otherwise Cl-terminated Si(001)-(2×1), reaction Si4H10(g) → Si2H5* + Si2H5* (dissociative adsorption) at the two atoms of one dimer (bare Si and bare Si), 2.36 nm² simulation cell / r2SCAN+rVV10 / ΔE_ZPE of the intrinsic activation barrier (adsorbed state → TS): -0.04 eV / ΔZPE of the transition state relative to the separated reactants: 0.00 eV / ΔE_ZPE of adsorption, prior to reaction: 0.04 eV / zero-point vibrational energy (ZPVE) correction to the reaction energy of the product relative to the separated reactants: 0.09 eV